{"compound": "ThSc14N15", "space_group": "I4/m, no. 87", "method": "r2SCAN meta-GGA", "enthalpy of formation [eV/atom]": -2.11}
{"compound": "LiMgPtGa", "space_group": "P-3m1", "method": "r²SCAN+rVV10", "enthalpy of formation [eV/atom]": -0.66}
{"compound": "Ag23HgCO32As7", "space_group": "P1, no. 1", "method": "r2SCAN meta-GGA", "enthalpy of formation [eV/atom]": -0.72}
{"compound": "Ni16Co13", "space_group": "I-43m, no. 217", "method": "r2SCAN meta-GGA", "enthalpy of formation [eV/atom]": 0.06}